DFT results

Ge(100)-2×1 surface saturated with H–Ge–Ge–OH dimers, all oriented the same way within a row, Br atom (no bond to the surface; accepting 2 H bonds from O) of reacted HBr (split into Br (with no bond to the surface) and H (on O)), 0.78 nm⁻² coverage
functional: PBEsol ΔSCF on r2SCAN+rVV10 geometries
remark: not checked against measurements; other products may be lower
Br 3d5/2 core-level shift (CLS) from the line of Br bound to H in gas-phase HBr: -4.85 eV